Relaxed structures from a DFT study of the C40 VSi2(0001) / 7 O atoms per nm² / C40 VSi2(0001) junction

They can include metastable forms and reference structures, such as a clean host or a free molecule. Learned potentials proposed many of the starting structures, and made any amorphous part.

The stack (O5Si78V39), relaxed in r2SCAN under constraints:
122
Lattice="9.0595 0 0 -4.5298 7.8458 0 0 0 35" pbc="T T F"
Si 3.397 0.685 6.5
Si 7.927 0.685 6.5
V 1.132 1.961 6.5
V 5.662 1.961 6.5
Si -1.132 3.238 6.5
Si 3.397 3.238 6.5
Si 1.132 4.608 6.5
Si 5.662 4.608 6.5
V -1.132 5.884 6.5
V 3.397 5.884 6.5
Si -3.397 7.161 6.5
Si 1.132 7.161 6.5
V 2.265 0 8.609
V 6.795 0 8.609
Si -0.027 1.323 8.609
Si 4.503 1.323 8.609
Si 2.292 2.6 8.609
Si 6.822 2.6 8.609
V 0 3.923 8.609
V 4.53 3.923 8.609
Si -2.292 5.246 8.609
Si 2.238 5.246 8.609
Si 0.027 6.523 8.609
Si 4.557 6.523 8.609
V 4.531 0.007 10.748
Si 6.847 1.313 10.696
Si 4.501 2.599 10.672
V 2.241 3.929 10.673
V 6.801 3.909 10.687
Si 0.039 5.236 10.75
Si 4.545 5.244 10.69
Si -2.282 6.524 10.717
Si 2.219 6.527 10.697
Si 2.272 1.328 10.751
Si 0 2.596 10.758
V 4.529 7.825 10.782
V 5.674 2.026 12.714
Si 3.4 3.348 12.707
V 3.373 5.915 12.742
Si -1.137 3.271 12.83
Si 5.63 4.596 12.814
V -1.14 5.881 12.83
Si 3.449 0.763 12.881
Si 7.944 0.825 12.926
Si -3.302 7.17 12.876
Si 1.203 7.203 12.862
V 1.195 1.997 12.964
Si 1.174 4.578 12.983
O 3.616 6.124 14.583
O 5.438 2.238 14.7
O -0.889 6.089 14.671
Si 4.72 0.779 15.071
Si 0.026 1.186 15.146
Si 2.253 2.536 15.116
V 2.474 7.606 15.08
V -2.108 7.737 15.063
V -0.136 3.784 15.151
Si 5.359 3.806 15.322
Si 0.712 6.037 15.323
O 3.536 3.601 15.427
Si 5.079 6.218 15.398
O -1.997 3.802 15.505
Si 2.553 1.232 17.24
Si 7.035 1.167 17.293
Si 0.202 2.441 17.296
V 2.55 3.793 17.338
Si -2.016 6.444 17.338
Si 2.515 6.365 17.315
V -4.278 7.728 17.34
V 0.263 7.709 17.324
V -2.03 3.753 17.405
Si 0.275 5.07 17.395
Si 4.815 2.413 17.518
Si 4.775 5.126 17.487
Si 3.653 0.539 19.445
Si 8.169 0.541 19.44
V 1.389 1.831 19.435
Si -3.154 7.035 19.444
Si 1.383 7.019 19.44
V 5.931 1.812 19.541
Si -0.872 3.085 19.485
Si 3.623 3.117 19.493
Si 1.392 4.47 19.485
Si 5.929 4.458 19.53
V -0.895 5.736 19.485
V 3.632 5.763 19.527
Si 0.232 1.179 21.567
Si 4.741 1.177 21.589
Si 2.527 2.452 21.586
Si 7.081 2.456 21.605
V 0.252 3.783 21.59
V 4.777 3.78 21.595
Si -2.026 5.112 21.605
Si 2.485 5.107 21.601
Si 0.281 6.385 21.579
Si 4.819 6.389 21.59
V -2.012 7.705 21.574
V 2.519 7.702 21.58
Si 2.542 1.181 23.694
Si 7.071 1.181 23.694
Si 0.223 2.458 23.694
Si 4.752 2.458 23.694
V -2.015 3.781 23.694
V 2.515 3.781 23.694
Si 0.277 5.104 23.694
Si 4.806 5.104 23.694
Si -2.042 6.381 23.694
Si 2.488 6.381 23.694
V -4.28 7.704 23.694
V 0.25 7.704 23.694
Si 3.647 0.543 25.803
Si 8.177 0.543 25.803
V 1.382 1.82 25.803
V 5.912 1.82 25.803
Si -0.883 3.096 25.803
Si 3.647 3.096 25.803
Si 1.382 4.466 25.803
Si 5.912 4.466 25.803
V -0.883 5.742 25.803
V 3.647 5.742 25.803
Si -3.148 7.019 25.803
Si 1.382 7.019 25.803

The stack (O5Si78V39), relaxed in r2SCAN under constraints:
122
Lattice="9.0595 0 0 -4.5298 7.8458 0 0 0 35" pbc="T T F"
Si 3.397 0.685 6.5
Si 7.927 0.685 6.5
V 1.132 1.961 6.5
V 5.662 1.961 6.5
Si -1.132 3.238 6.5
Si 3.397 3.238 6.5
Si 1.132 4.608 6.5
Si 5.662 4.608 6.5
V -1.132 5.884 6.5
V 3.397 5.884 6.5
Si -3.397 7.161 6.5
Si 1.132 7.161 6.5
V 2.265 0 8.609
V 6.795 0 8.609
Si -0.027 1.323 8.609
Si 4.503 1.323 8.609
Si 2.292 2.6 8.609
Si 6.822 2.6 8.609
V 0 3.923 8.609
V 4.53 3.923 8.609
Si -2.292 5.246 8.609
Si 2.238 5.246 8.609
Si 0.027 6.523 8.609
Si 4.557 6.523 8.609
V -0.004 0.006 10.713
Si 2.303 1.316 10.698
Si 6.819 1.323 10.715
Si -0.044 2.611 10.706
Si 4.511 2.598 10.715
V 2.264 3.923 10.72
V 6.787 3.924 10.718
Si 0.026 5.243 10.718
Si 4.561 5.244 10.734
Si -2.289 6.525 10.715
Si 2.242 6.519 10.729
V 0.012 7.84 10.711
V 1.132 1.946 12.749
Si 3.424 0.694 12.8
Si 7.905 0.678 12.834
V 5.679 1.97 12.816
Si -1.135 3.235 12.849
Si 3.44 3.277 12.823
Si 1.125 4.606 12.842
V -1.138 5.896 12.808
Si -3.427 7.136 12.808
Si 5.667 4.609 12.891
V 3.398 5.878 12.851
Si 1.147 7.163 12.859
Si 0.029 1.284 14.843
Si 2.335 2.455 14.772
V -2.254 7.803 14.791
V 0.019 3.937 14.92
V 6.79 0.049 14.996
Si 4.562 1.357 15.013
Si 6.808 2.664 15.029
V 4.523 3.905 15.036
Si 2.21 5.363 14.981
Si -0.058 6.527 14.969
Si -2.251 5.272 15.089
Si 4.571 6.466 15.108
Si 2.405 3.571 16.881
Si 8.37 0.297 17.015
O 0.712 3.371 16.988
Si 0.754 7.615 16.986
Si 2.485 0.5 17.091
Si -1.022 3.489 17.135
V 5.751 2.107 17.265
Si 5.565 4.682 17.261
V 3.086 5.881 17.285
V -1.128 6.039 17.303
O 2.966 2.079 17.602
O 1.024 6.027 17.623
O 7.802 1.829 17.658
O 0.865 0.598 17.787
Si 5.514 0.746 19.436
Si 5.433 3.415 19.413
Si -1.246 4.598 19.387
Si 3.212 4.57 19.433
V 5.475 5.967 19.431
Si -1.391 7.354 19.431
V 0.953 5.953 19.52
Si 3.176 7.261 19.464
Si 0.981 0.911 19.555
V 3.197 2.083 19.634
V 7.707 2.084 19.67
Si 0.921 3.387 19.667
V 4.323 0.113 21.584
V 8.854 0.123 21.584
Si 6.542 1.415 21.644
Si 4.392 2.728 21.64
V 6.622 4.025 21.57
Si -0.229 5.362 21.62
Si 4.311 5.377 21.571
Si -2.429 6.616 21.576
Si 2.102 6.615 21.623
Si 2.078 1.429 21.689
Si -0.177 2.715 21.691
V 2.106 4.047 21.677
V 2.078 0.109 23.734
V 6.608 0.109 23.734
Si -0.159 1.432 23.734
Si 4.37 1.432 23.734
Si 2.051 2.709 23.734
Si 6.581 2.709 23.734
V -0.186 4.032 23.734
V 4.343 4.032 23.734
Si -2.424 5.355 23.734
Si 2.105 5.355 23.734
Si -0.213 6.632 23.734
Si 4.316 6.632 23.734
Si 0.946 0.794 25.843
Si 5.476 0.794 25.843
V 3.211 2.07 25.843
V 7.741 2.07 25.843
Si 0.946 3.347 25.843
Si 5.476 3.347 25.843
Si -1.319 4.717 25.843
Si 3.211 4.717 25.843
V 0.946 5.993 25.843
V 5.476 5.993 25.843
Si -1.319 7.27 25.843
Si 3.211 7.27 25.843

The stack (O5Si78V39), relaxed in r2SCAN under constraints:
122
Lattice="9.0595 0 0 -4.5298 7.8458 0 0 0 35" pbc="T T F"
Si 3.397 0.685 6.5
Si 7.927 0.685 6.5
V 1.132 1.961 6.5
V 5.662 1.961 6.5
Si -1.132 3.238 6.5
Si 3.397 3.238 6.5
Si 1.132 4.608 6.5
Si 5.662 4.608 6.5
V -1.132 5.884 6.5
V 3.397 5.884 6.5
Si -3.397 7.161 6.5
Si 1.132 7.161 6.5
V 2.265 0 8.609
V 6.795 0 8.609
Si -0.027 1.323 8.609
Si 4.503 1.323 8.609
Si 2.292 2.6 8.609
Si 6.822 2.6 8.609
V 0 3.923 8.609
V 4.53 3.923 8.609
Si -2.292 5.246 8.609
Si 2.238 5.246 8.609
Si 0.027 6.523 8.609
Si 4.557 6.523 8.609
V 0 -0.001 10.708
V 4.536 0.002 10.705
Si 2.283 1.318 10.713
Si 6.827 1.325 10.715
Si -0.025 2.605 10.715
Si 4.501 2.604 10.713
V 2.266 3.921 10.717
V 6.787 3.924 10.718
Si 0.028 5.243 10.722
Si 4.553 5.248 10.721
Si -2.291 6.525 10.724
Si 2.254 6.516 10.714
Si 3.417 0.71 12.801
Si 7.931 0.692 12.846
V 1.127 1.974 12.814
V 5.67 1.97 12.806
Si -1.141 3.214 12.823
Si 3.425 3.256 12.843
Si 1.152 4.618 12.838
V -1.111 5.877 12.838
V 3.399 5.895 12.847
Si -3.425 7.12 12.831
Si 1.187 7.202 12.799
Si 5.632 4.596 12.857
V 2.259 0.046 14.804
Si 2.311 2.601 14.928
V -0.004 3.853 14.889
Si -2.297 5.269 14.886
Si 0.137 6.549 14.886
V 6.84 0.046 14.982
Si 0.018 1.261 15.003
Si 4.564 1.281 14.969
Si 6.717 2.64 14.986
V 4.496 3.892 15.065
Si 2.289 5.242 15.059
Si 4.495 6.595 15.138
O 0.001 6.323 16.635
O 0.122 3.953 16.798
Si -1.32 7.382 16.829
Si 1.453 1.393 16.946
V -0.972 2.385 17.141
Si 5.701 5.12 17.073
Si 3.313 3.19 17.329
V 3.379 5.667 17.325
Si 7.381 0.101 17.419
V 5.589 1.936 17.388
Si 1.043 5.18 17.445
O 6.616 3.786 17.608
O 4.111 0.526 17.806
O -2.27 6.355 17.806
V 0.042 0.132 19.406
Si 6.903 1.339 19.51
Si 2.176 1.426 19.521
Si 0.068 2.687 19.505
Si 4.523 2.783 19.538
V -2.195 3.855 19.545
Si 4.599 5.247 19.452
Si 2.295 6.602 19.458
V 4.639 0.083 19.574
V 2.314 4.008 19.569
Si 0.026 5.298 19.597
Si -2.111 6.569 19.569
Si 1.205 0.664 21.626
V 3.462 1.986 21.618
Si 3.511 4.61 21.625
V -3.309 5.917 21.608
V 1.224 5.92 21.644
Si 3.468 7.249 21.587
Si 5.789 0.682 21.653
V -1.067 2.005 21.657
Si 1.175 3.315 21.651
Si 5.711 3.311 21.655
Si -1.044 4.586 21.675
Si -1.062 7.258 21.674
Si 3.446 0.675 23.75
Si 7.976 0.675 23.75
V 1.208 1.999 23.75
V 5.738 1.999 23.75
Si -1.03 3.322 23.75
Si 3.5 3.322 23.75
Si 1.181 4.598 23.75
Si 5.711 4.598 23.75
V -1.057 5.921 23.75
V 3.473 5.921 23.75
Si -3.295 7.245 23.75
Si 1.235 7.245 23.75
V 0.076 0.037 25.859
V 4.606 0.037 25.859
Si 2.341 1.314 25.859
Si 6.871 1.314 25.859
Si 0.076 2.683 25.859
Si 4.606 2.683 25.859
V -2.189 3.96 25.859
V 2.341 3.96 25.859
Si 0.076 5.236 25.859
Si 4.606 5.236 25.859
Si -2.189 6.606 25.859
Si 2.341 6.606 25.859

The stack (O5Si78V39), relaxed in r2SCAN under constraints:
122
Lattice="9.0595 0 0 -4.5298 7.8458 0 0 0 35" pbc="T T F"
Si 3.397 0.685 6.5
Si 7.927 0.685 6.5
V 1.132 1.961 6.5
V 5.662 1.961 6.5
Si -1.132 3.238 6.5
Si 3.397 3.238 6.5
Si 1.132 4.608 6.5
Si 5.662 4.608 6.5
V -1.132 5.884 6.5
V 3.397 5.884 6.5
Si -3.397 7.161 6.5
Si 1.132 7.161 6.5
V 2.265 0 8.609
V 6.795 0 8.609
Si -0.027 1.323 8.609
Si 4.503 1.323 8.609
Si 2.292 2.6 8.609
Si 6.822 2.6 8.609
V 0 3.923 8.609
V 4.53 3.923 8.609
Si -2.292 5.246 8.609
Si 2.238 5.246 8.609
Si 0.027 6.523 8.609
Si 4.557 6.523 8.609
Si 6.796 1.338 10.734
Si 4.504 2.581 10.726
V -2.238 3.92 10.7
V 2.267 3.915 10.682
Si 0.009 5.234 10.71
Si 4.555 5.231 10.702
Si -2.291 6.529 10.71
Si 2.207 6.537 10.669
V -0.032 7.843 10.73
V 4.513 7.837 10.729
Si 2.291 1.333 10.755
Si -0.009 2.596 10.753
V 3.355 5.976 12.678
Si 7.96 0.801 12.818
Si 3.401 3.297 12.808
Si 5.685 4.532 12.779
Si 1.198 4.621 12.785
V -1.147 5.865 12.798
Si -3.376 7.193 12.814
Si 1.098 7.178 12.82
Si 3.393 0.674 12.933
V 5.65 1.971 12.911
Si -1.13 3.258 12.891
V 1.196 2.039 12.969
Si 4.379 5.183 14.645
O -1.15 5.686 14.73
O 3.29 6.389 14.674
V 6.857 0.086 14.863
Si 0.069 1.213 15.041
Si 4.499 1.269 15.099
Si 6.795 2.703 15.072
V 0.014 3.865 15.076
Si 0.156 6.707 15.063
V -2.278 7.443 15.068
Si 2.388 2.707 15.157
O 1.123 5.401 15.457
O 5.605 5.805 15.5
O 3.514 4.121 15.586
Si 5.701 0.434 17.2
Si 1.153 0.47 17.238
V 7.934 1.758 17.178
V 3.378 1.704 17.324
Si 1.155 3.046 17.273
Si 5.664 3.095 17.256
Si -1.121 7.027 17.338
Si -1.136 4.36 17.377
Si 3.362 4.446 17.356
V 1.107 5.64 17.387
V 5.716 5.776 17.39
Si 3.38 7.013 17.391
Si -0.012 1.092 19.412
Si 4.541 1.068 19.423
Si 2.281 2.443 19.431
Si 6.811 2.451 19.385
V 4.54 3.735 19.433
V 0.022 3.734 19.478
Si -2.254 5.002 19.491
Si 2.261 5.012 19.506
Si 0.003 6.379 19.477
Si 4.53 6.39 19.493
V -2.271 7.649 19.476
V 2.252 7.641 19.477
Si 3.433 0.453 21.559
Si 7.963 0.454 21.558
V 1.139 1.767 21.563
V 5.669 1.774 21.558
Si -1.163 3.086 21.555
Si 3.38 3.09 21.556
Si 1.157 4.362 21.583
Si 5.687 4.362 21.572
V -1.127 5.692 21.582
V 3.404 5.694 21.588
Si -3.41 7.018 21.581
Si 1.116 7.019 21.578
Si 1.113 0.446 23.675
Si 5.642 0.446 23.675
V 3.404 1.769 23.675
V 7.934 1.769 23.675
Si 1.167 3.092 23.675
Si 5.696 3.092 23.675
Si -1.152 4.368 23.675
Si 3.377 4.368 23.675
V 1.14 5.692 23.675
V 5.669 5.692 23.675
Si -1.098 7.015 23.675
Si 3.431 7.015 23.675
Si 0.007 1.084 25.784
Si 4.537 1.084 25.784
Si 2.272 2.454 25.784
Si 6.802 2.454 25.784
V 0.007 3.73 25.784
V 4.537 3.73 25.784
Si -2.258 5.007 25.784
Si 2.272 5.007 25.784
Si 0.007 6.377 25.784
Si 4.537 6.377 25.784
V -2.258 7.653 25.784
V 2.272 7.653 25.784

The stack (O5Si78V39), relaxed in r2SCAN under constraints:
122
Lattice="9.0595 0 0 -4.5298 7.8458 0 0 0 35" pbc="T T F"
Si 3.397 0.685 6.5
Si 7.927 0.685 6.5
V 1.132 1.961 6.5
V 5.662 1.961 6.5
Si -1.132 3.238 6.5
Si 3.397 3.238 6.5
Si 1.132 4.608 6.5
Si 5.662 4.608 6.5
V -1.132 5.884 6.5
V 3.397 5.884 6.5
Si -3.397 7.161 6.5
Si 1.132 7.161 6.5
V 2.265 0 8.609
V 6.795 0 8.609
Si -0.027 1.323 8.609
Si 4.503 1.323 8.609
Si 2.292 2.6 8.609
Si 6.822 2.6 8.609
V 0 3.923 8.609
V 4.53 3.923 8.609
Si -2.292 5.246 8.609
Si 2.238 5.246 8.609
Si 0.027 6.523 8.609
Si 4.557 6.523 8.609
V 0.018 0.004 10.744
Si 2.301 1.322 10.724
Si 6.83 1.316 10.709
Si -0.025 2.604 10.729
Si 4.515 2.605 10.701
V -2.256 3.915 10.678
V 2.25 3.924 10.689
Si -0.007 5.258 10.725
Si 4.558 5.251 10.692
Si -2.281 6.515 10.749
Si 2.216 6.527 10.714
V 4.525 0.02 10.762
V 3.37 5.92 12.747
V 1.153 1.957 12.816
V 5.691 1.969 12.805
Si 3.455 3.347 12.785
Si 5.662 4.501 12.758
Si 1.104 4.557 12.791
Si 3.364 0.701 12.905
Si 7.91 0.698 12.881
Si -1.152 3.219 12.882
V -1.164 5.847 12.921
Si -3.411 7.109 12.889
Si 1.105 7.116 12.868
O 1.109 1.811 14.704
O 5.602 1.777 14.677
Si 2.229 5.346 14.737
Si -2.384 5.28 14.985
Si 4.466 6.687 14.996
V 0.254 3.731 15.101
Si 0.045 6.485 15.127
V -2.26 7.843 15.113
V 2.23 7.81 15.087
Si -0.377 1.378 15.43
O 4.983 5.035 15.393
Si 4.263 1.275 15.496
O 2.306 3.906 15.524
O -1.75 3.922 15.637
Si 2.367 1.218 17.343
Si 6.9 1.226 17.341
Si 4.732 5.073 17.284
Si -2.228 6.447 17.321
Si 2.404 6.418 17.32
V 2.388 3.82 17.436
Si 0.238 5.209 17.379
V -4.433 7.716 17.368
V 0.126 7.723 17.39
Si 0.102 2.479 17.462
Si 4.686 2.603 17.467
V -2.105 3.805 17.543
Si 3.506 0.561 19.475
Si 8.034 0.551 19.477
V 1.257 1.833 19.533
V 5.783 1.833 19.544
Si 3.502 3.106 19.548
Si 1.252 4.474 19.533
Si 5.75 4.495 19.544
V -1.037 5.728 19.466
V 3.501 5.746 19.517
Si -3.298 7.037 19.483
Si 1.249 7.026 19.485
Si -1.017 3.094 19.565
Si 0.08 1.183 21.618
Si 4.605 1.181 21.62
Si 2.396 2.464 21.642
Si 6.923 2.466 21.643
V 0.116 3.793 21.632
V 4.64 3.793 21.641
Si -2.17 5.12 21.622
Si 2.354 5.118 21.629
Si 0.13 6.395 21.605
Si 4.667 6.395 21.616
V -2.157 7.716 21.614
V 2.373 7.712 21.615
Si 2.403 1.191 23.732
Si 6.932 1.191 23.732
Si 0.084 2.468 23.732
Si 4.614 2.468 23.732
V -2.154 3.791 23.732
V 2.376 3.791 23.732
Si 0.138 5.114 23.732
Si 4.668 5.114 23.732
Si -2.181 6.391 23.732
Si 2.349 6.391 23.732
V -4.419 7.714 23.732
V 0.111 7.714 23.732
Si 3.508 0.553 25.841
Si 8.038 0.553 25.841
V 1.243 1.829 25.841
V 5.773 1.829 25.841
Si -1.022 3.106 25.841
Si 3.508 3.106 25.841
Si 1.243 4.476 25.841
Si 5.773 4.476 25.841
V -1.022 5.752 25.841
V 3.508 5.752 25.841
Si -3.286 7.029 25.841
Si 1.243 7.029 25.841

The stack (O5Si76V38), relaxed in r2SCAN under constraints:
119
Lattice="9.0595 0 0 -4.5298 7.8458 0 0 0 35" pbc="T T F"
Si 3.397 0.685 6.5
Si 7.927 0.685 6.5
V 1.132 1.961 6.5
V 5.662 1.961 6.5
Si -1.132 3.238 6.5
Si 3.397 3.238 6.5
Si 1.132 4.608 6.5
Si 5.662 4.608 6.5
V -1.132 5.884 6.5
V 3.397 5.884 6.5
Si -3.397 7.161 6.5
Si 1.132 7.161 6.5
V 2.265 0 8.609
V 6.795 0 8.609
Si -0.027 1.323 8.609
Si 4.503 1.323 8.609
Si 2.292 2.6 8.609
Si 6.822 2.6 8.609
V 0 3.923 8.609
V 4.53 3.923 8.609
Si -2.292 5.246 8.609
Si 2.238 5.246 8.609
Si 0.027 6.523 8.609
Si 4.557 6.523 8.609
Si 2.29 1.31 10.733
Si 6.842 1.315 10.701
Si 4.535 2.598 10.674
V -2.241 3.923 10.699
V 2.251 3.939 10.671
Si 4.56 5.243 10.689
Si -2.269 6.522 10.743
Si 2.222 6.528 10.702
V 4.532 7.834 10.743
V 4.534 0.022 10.777
Si -0.021 2.615 10.753
Si 0.023 5.242 10.776
Si 3.41 3.234 12.692
V 3.377 5.833 12.745
V 1.162 1.936 12.815
V 5.687 1.951 12.77
Si 5.617 4.485 12.77
Si 3.274 0.632 12.919
Si 7.958 0.738 12.854
Si -1.153 3.257 12.922
Si 1.211 4.559 12.934
V -1.169 5.852 12.931
Si -3.481 7.051 12.875
Si 1.157 7.097 12.885
O 5.353 1.911 14.617
O 3.545 5.236 14.765
V 6.669 0.516 14.925
Si 0.06 1.584 14.96
V -0.014 4.088 15.025
Si 0.033 6.711 14.991
Si 4.238 6.79 14.987
V -2.485 7.638 15.036
Si -2.335 5.124 15.072
Si 2.35 4.389 15.636
O 5.579 4.024 15.962
Si 4.93 2.461 16.121
O 3.233 2.948 16.059
Si 2.604 1.435 16.97
O 2.655 5.274 17.047
Si 2.574 6.973 17.046
V 0.267 0.262 17.084
Si 0.231 2.759 17.114
Si 0.132 5.45 17.074
V 4.783 0.137 17.167
Si 7.081 1.592 17.182
V -1.912 4.044 17.206
Si -2.095 6.607 17.176
Si 8.174 0.812 19.24
Si 3.638 0.894 19.171
V 1.382 2.082 19.219
Si 5.808 4.701 19.16
V -0.854 5.989 19.216
V 3.64 6.001 19.244
Si 1.389 7.233 19.206
Si -3.185 7.279 19.2
V 5.884 2.097 19.268
Si -0.868 3.359 19.271
Si 3.668 3.433 19.296
Si 1.414 4.628 19.261
V 2.516 0.132 21.307
V 7.041 0.122 21.332
Si 4.755 1.441 21.344
Si 0.235 1.453 21.343
Si -2.054 5.363 21.312
Si 0.267 6.65 21.341
Si 2.537 2.733 21.351
Si 7.058 2.728 21.356
V 0.242 4.05 21.375
V 4.79 4.056 21.405
Si 2.489 5.376 21.351
Si 4.806 6.647 21.354
V 0.25 0.127 23.459
V 4.78 0.127 23.459
Si 2.542 1.45 23.459
Si 7.072 1.45 23.459
Si 0.223 2.726 23.459
Si 4.753 2.726 23.459
V -2.015 4.05 23.459
V 2.515 4.05 23.459
Si 0.277 5.373 23.459
Si 4.807 5.373 23.459
Si -2.042 6.649 23.459
Si 2.488 6.649 23.459
Si 3.648 0.812 25.568
Si 8.177 0.812 25.568
V 1.383 2.088 25.568
V 5.913 2.088 25.568
Si -0.882 3.365 25.568
Si 3.648 3.365 25.568
Si 1.383 4.734 25.568
Si 5.913 4.734 25.568
V -0.882 6.011 25.568
V 3.648 6.011 25.568
Si -3.147 7.287 25.568
Si 1.383 7.287 25.568

The stack (O5Si82V41), relaxed in r2SCAN under constraints:
128
Lattice="9.0595 0 0 -4.5298 7.8458 0 0 0 35" pbc="T T F"
Si 3.397 0.685 6.5
Si 7.927 0.685 6.5
V 1.132 1.961 6.5
V 5.662 1.961 6.5
Si -1.132 3.238 6.5
Si 3.397 3.238 6.5
Si 1.132 4.608 6.5
Si 5.662 4.608 6.5
V -1.132 5.884 6.5
V 3.397 5.884 6.5
Si -3.397 7.161 6.5
Si 1.132 7.161 6.5
V 2.265 0 8.609
V 6.795 0 8.609
Si -0.027 1.323 8.609
Si 4.503 1.323 8.609
Si 2.292 2.6 8.609
Si 6.822 2.6 8.609
V 0 3.923 8.609
V 4.53 3.923 8.609
Si -2.292 5.246 8.609
Si 2.238 5.246 8.609
Si 0.027 6.523 8.609
Si 4.557 6.523 8.609
V 4.53 0.003 10.715
Si 2.285 1.328 10.713
Si 6.839 1.325 10.709
Si -0.04 2.606 10.727
Si 4.502 2.596 10.7
V -2.258 3.915 10.727
V 2.258 3.929 10.718
Si 0.024 5.244 10.739
Si 4.564 5.25 10.7
Si -2.286 6.518 10.728
Si 2.234 6.513 10.697
V 4.527 7.843 10.729
Si 3.392 0.67 12.822
V 1.133 1.945 12.818
V 5.677 1.959 12.784
Si 3.393 3.23 12.807
Si 5.63 4.577 12.8
V 3.401 5.881 12.761
Si 1.173 7.192 12.783
Si 7.932 0.719 12.86
Si -1.09 3.306 12.92
Si 1.078 4.535 12.901
V -1.166 5.889 12.87
Si -3.408 7.162 12.87
Si 4.609 1.329 14.834
Si 0.153 6.401 14.834
Si 2.164 2.701 14.862
Si 6.666 2.746 14.915
Si 2.343 5.271 14.899
V 2.345 0.091 15.007
Si 0.096 1.064 14.999
V 4.436 3.9 14.979
Si -2.526 5.312 15.016
Si 4.445 6.5 14.99
V 2.257 7.782 14.986
O -1.991 5.173 16.616
V 3.454 2.071 16.834
Si -0.894 2.305 16.799
O 2.618 0.119 16.877
O 0.109 3.701 16.868
O 4.392 3.768 16.903
Si -0.367 5.298 16.924
V 0.193 7.776 16.908
O 2.115 7.809 16.889
V 4.464 3.87 18.737
V 2.323 0.007 18.774
Si 0.001 1.211 18.834
Si 6.804 2.682 18.836
Si 4.589 6.517 18.829
V 2.219 7.812 18.781
Si 2.205 2.597 18.936
Si -2.397 5.228 18.888
Si 2.234 5.204 18.939
Si 4.608 1.377 18.956
V -0.001 3.89 19.022
Si -0.04 6.434 18.964
Si 5.673 0.632 21.013
Si 1.123 0.65 20.993
V 3.386 1.931 21.037
V 7.909 1.947 20.97
Si 1.11 3.218 21.047
Si 5.626 3.233 21.019
Si -1.192 4.604 21.027
Si 3.388 4.572 21.012
V 1.099 5.855 21.046
Si 3.386 7.132 20.963
Si -1.186 7.171 21.017
V 5.622 5.871 21.071
Si 2.209 1.307 23.128
Si 6.756 1.31 23.119
Si -0.012 2.571 23.125
Si 4.537 2.574 23.133
V 2.237 3.904 23.134
V 6.764 3.906 23.141
Si -0.054 5.225 23.135
Si 4.471 5.228 23.14
Si -2.262 6.502 23.142
Si 2.278 6.51 23.124
V -0.017 7.829 23.125
V 4.507 7.822 23.124
Si 0.003 1.304 25.236
Si 4.533 1.304 25.236
Si 2.214 2.58 25.236
Si 6.744 2.58 25.236
V -0.024 3.903 25.236
V 4.506 3.903 25.236
Si -2.262 5.227 25.236
Si 2.268 5.227 25.236
Si -0.051 6.503 25.236
Si 4.479 6.503 25.236
V -2.289 7.826 25.236
V 2.241 7.826 25.236
Si 1.109 0.666 27.345
Si 5.639 0.666 27.345
V 3.374 1.942 27.345
V 7.903 1.942 27.345
Si 1.109 3.218 27.345
Si 5.639 3.218 27.345
Si -1.156 4.588 27.345
Si 3.374 4.588 27.345
V 1.109 5.865 27.345
V 5.639 5.865 27.345
Si -1.156 7.141 27.345
Si 3.374 7.141 27.345
